First-principles data

| formula | symmetry | case | method | remark | result |
|---|---|---|---|---|---|
| gaseous ZrBr2 | - | name: zirconium dibromide | ωB97X-D3(BJ) | - | zero-point energy 0.037 eV |
| C15 Al₂Ca | Fd3̄m | crystal structure from r2SCAN | HSE06 + Boltzmann transport with a constant mean free path | the same calculation in r2SCAN missed its lab check | apparent carrier density from the size of the mean Hall coefficient at 295 K 2.06 ×10²² cm⁻³; Hall mobility at 295 K per nm of mean free path 2.64 cm²/(V s) |
| clean (0001) facet of Ru | - | reaction RuO4 → RuO3* + O*, supercell area 1.01 nm², p_gas = 10 Pa | transition-state theory on optB88-vdW//r²SCAN+rVV10 | r2SCAN+rVV10 missed its lab check on sticking probabilities; a higher saddle may lie on the way; a lower, reacted state exists; other bonds change too; the path was followed in a higher electronic state | log10 of the reaction probability per collision (250 °C) 0.0 |
| 3C-SiC | - | Bi-for-C substitution, chemical potentials referenced to the elemental phases | HSE06 | not checked against measurements | formation energy with Fermi level in mid gap 8.06 eV; most stable charge with Fermi level in mid gap 1 e; formation energy with Fermi level at valence band top (charge +2) 6.88 eV; formation energy with Fermi level at valence band top (charge +1) 6.94 eV |
| gaseous TeCl(SH) | - | name: chloro(sulfanyl)tellurium | ωB97X-D3(BJ) | - | zero-point energy 0.300 eV |
| gas-phase reaction CoCp(CO)2 + Si(OH)4 → Co(OSi(OH)3)(CO)2 + CpH | - | second reactant: a molecular model of a silanol, in a model with no Si-H; surface modeled: silica | r²SCAN-D4//ωB97X-D3(BJ) | not checked against measurements; the saddle lies below the separated products; part of the path wasn't followed, so the barrier may be higher | activation enthalpy at 298 K (from separated reactants, singlet path) 130.3 kJ/mol |
| gaseous BiCl2(NMe2) | - | - | PBE0-D3(BJ) | - | dipole moment 3.68 D; HOMO energy -6.82 eV; calculated HOMO-LUMO gap 5.00 eV; zero-point energy 219.4 kJ/mol; standard entropy at 298 K 419 J/(mol K); harmonic wavenumber of the strongest infrared band 963 cm-1 |
| W | - | diffusion of interstitial H, path: the lowest for long-range travel | PBEsol | this method missed its lab check | migration volume (positive if pressure raises the barrier) 0.1 Å³; slope of the migration barrier with tensile biaxial strain in the (110) plane (minimum over orientations) -51 meV/%; slope of the migration barrier with tensile biaxial strain in the (110) plane (maximum over orientations) 9 meV/%; slope of the migration barrier with tensile strain under uniaxial stress along [100] (minimum over orientations) -34 meV/%; slope of the migration barrier with tensile strain under uniaxial stress along [100] (maximum over orientations) 15 meV/% |
| monoclinic HfO₂ | - | B-for-Hf substitution, charge 0, spin 1/2, about C1 symmetry, nucleus: O with 3 Hf at 2.05 to 2.10 Å, 2.83 Å from the atom with the most spin | DD-PBE0 on HSE06 geometries | - | isotropic ¹⁷O hyperfine coupling a -4.05 MHz; axial ¹⁷O hyperfine coupling b (A∥ = a + 2b) -2.43 MHz; quadrupole coupling eQVzz/h of ¹⁷O 0.90 MHz; net spin on the atom (in its Voronoi cell) 0.011 electrons |
| rhombohedral BaTiO₃ | R3m | As-for-Ti substitution, chemical potentials referenced to the elemental phases | r²SCAN with HSE06 band edges | not checked against measurements | formation energy with Fermi level in mid gap 6.41 eV; most stable charge with Fermi level in mid gap 1 e |
| rutile GeO2 | P42/mnm | As on O's site | DD-RSH-CAM | the host's gap may be too wide; this method missed its lab check | transition level above valence band (+3/0) 3.68 eV; transition level below conduction band (+3/0) 1.56 eV; transition level above valence band (0/-1) 4.54 eV; transition level below conduction band (0/-1) 0.69 eV |
| vitreous Si₃N₄ | - | reaction Si-N + HCl → Si-Cl + H-N of one molecule with one Si-N bond, for one representative 1.68 Å Si–N bond, attacked Si coordinated by 4 N, leaving N by 3 Si, at 126° and 137° to the breaking bond | r²SCAN on r²SCAN+rVV10 geometries | the same calculation in r2SCAN+rVV10 missed its lab check on reaction energies; a learned potential made the glass; other bonds change too; the molecule splits at another bond first; the attacked bond doesn't fully break | reaction energy (from the free gas and the empty glass, negative if favourable) 3.92 eV |
| S substituting for Co at the Σ3 (112)[1-10] symmetric tilt grain boundary in fluorite CoSi2 | - | 2.89 solute atoms per nm² | LAK + Landauer transport | the same calculation in r2SCAN missed its lab check on pure metals' clean boundaries; may not be converged | specific resistance added to the clean boundary's 0.97 fΩ m²; specific resistance 2.77 fΩ m²; mean electron reflection probability 69.1 %; Landauer conductance per area 0.2494 ×10¹⁵ S/m² |
| clean Mo(110) single-crystal surface | - | ordered monolayer of the phosphonic acid C6H6F9O3P (R-PO(OH)2 → RPO3H* + ½ H2, R = 1H,1H,2H,2H-perfluorohexyl), 3.58 molecules/nm², 1 per cell | optB88-vdW on rev-vdW-DF2 geometries | not checked against measurements | reaction energy per molecule (from the uncoated surface and the gas, negative if favourable) -3.47 eV |
| B31 NiSi | - | diffusion of the Ga_Ni-V_Ni complex, path: the lowest for long-range travel along one line | RPBE | a rival form or path lies close; not checked against measurements | migration volume (positive if pressure raises the barrier) 7.6 Å³; slope of the migration barrier with tensile biaxial strain in the (001) plane -58 meV/%; slope of the migration barrier with tensile strain under uniaxial stress along [100] -41 meV/% |
| wet-chemical oxidation of the Si-H bond in SiF₃-H with aqueous PAA (peracetic acid) | - | 3 more waters included explicitly, 1 mol dm⁻³ etchant, oxidation proceeds stepwise | LC-ωPBE-D3(BJ)/SMD//B3LYP-D4 | this method missed its lab check; B3LYP-D4 and ωB97M-V disagree, so the saddle may be misplaced | Gibbs energy barrier at 25 °C (largest rise from the reactants or any minimum reached first) 91.8 kJ/mol; log10 of the Eyring rate per bond in s⁻¹ (25 °C, 1 mol/L of etchant) -3.3 |
| SiCl(NH₂)⁺ → NH₂⁺ + SiCl (gas phase) | - | - | ωB97M-V//ωB97X-D3(BJ) | not checked against measurements | dissociation energy at 0 K 6.67 eV |
| monoclinic As₂Se₃ | C2/m | interstitial Mg atom, chemical potentials referenced to the elemental phases | HSE06 | a lower state may be missing; not checked against measurements | formation energy with Fermi level in mid gap -1.53 eV; most stable charge with Fermi level in mid gap 2 e; formation energy with Fermi level at valence band top (charge +2) -2.56 eV; formation energy with Fermi level at valence band top (charge 0) -0.66 eV |
| amorphous In-Ga-Zn oxide (In:Ga:Zn = 2:1:1) | - | Ga atom (bonded to 4 O; 3.39 Å from the defect) at interstitial H (charge +1; as a hydroxyl; nearest metals Zn at 2.4 Å, Ga at 2.5 Å, In at 2.7 Å, Zn at 2.8 Å and Ga at 3.1 Å) | LAK on r²SCAN geometries | such values missed their lab check; a learned potential made the glass | quadrupole coupling C_Q of ⁷¹Ga 23.2 MHz |
| amorphous SiO₂ with 4.1 OH groups per square nanometer and the Mo(CO)₅ adsorbate left when Mo(CO)₆ reacts and CO leaves | - | reaction Mo(CO)5* + H2 → Mo(CO)5(H2) (which leaves the surface), A = 1.45 nm² per cell | HSE06-D3(BJ)//r²SCAN+rVV10 | not checked against measurements; one patch of a glass that a learned potential made; the slab has a lower form | activation barrier (from the adsorbed state) 0.39 eV; transition-state energy (relative to the separated reactants) 0.29 eV; reaction energy (from the separated reactants to the adsorbed products) -0.09 eV; reaction energy (from the separated reactants to the separated products) 0.88 eV; desorption energy of the gaseous product 0.97 eV |
| a-In–Ga–Zn–O with cation ratio In:Ga:Zn = 3:1:2 | - | In atom (bonded to 5 O; 2.72 Å from the defect) at interstitial H (charge +1; as a hydroxyl; nearest metals In at 2.6 Å, In at 2.6 Å, In at 2.7 Å, Ga at 2.8 Å and Ga at 2.9 Å) | HSE06 on r²SCAN geometries | such values missed their lab check, which had only other elements; a learned potential made the glass | quadrupole coupling C_Q of ¹¹⁵In 227 MHz |
| cubic CoSi | P2₁3 | vanadium-for-Co substitution | RPBE + defect scattering theory | not checked against measurements; only the initial slope, as a whole at.% may add far less; may not be converged with the cell's size; it's magnetic in only some functionals | residual resistivity in the dilute limit 923 μΩ cm per at.% |
| single Sb adatom on suspended monolayer 1H (trigonal prismatic) MoS₂ with one Mo site occupied by Re | - | at the transition state for crossing the sheet | r²SCAN+rVV10 | - | shortest Sb-Mo distance 2.59 Å; deformation energy of the sheet 8.11 eV |
| polar orthorhombic (Pca21) Hf0.75Zr0.25O2 with Ga on 6.25% of the cation sites and compensating vacancies on 1.56% of the O sites | - | stress-free, one quasi-random Hf23Zr7Ga2O63 cell | HSE06 | - | mean static permittivity (at fixed strain) 23.0; static permittivity along the long axis a (at fixed strain) 19.2; static permittivity along b (at fixed strain) 23.9; static permittivity along the polar axis c (at fixed strain) 25.7 |